Simulation summary

Formula	Space group	Case	Method	Remark	Result
Ag3CuCo2Sn2	R-3m	neutral Co vacancy, 32-atom cell	HISS	doubtful	total spin magnetic moment of the cell 13.19 Bohr magnetons
3R-CuGaO2	-	point defect Na_Ga, with 25% sodium	WC	-	total spin magnetic moment of the cell 2 Bohr magnetons; maximum local spin moment 0.300 Bohr magnetons